We ran HSE06+BSE on GaN [R3m] (at the lattice parameters of AlN) and found that its refractive index n at 589 nm with electron-hole interaction is 2.306. When unstrained GaN (hexagonal, P63mc) is measured, the refractive index is 2.33 (at 1240 nm, at 1 eV).